orthorhombic Sr2CuF6 (Cmce, orthorhombic), start: HSE06 by DFT (HSE06) → HSE06 band gap before the G0W0 quasiparticle correction 4.47 eV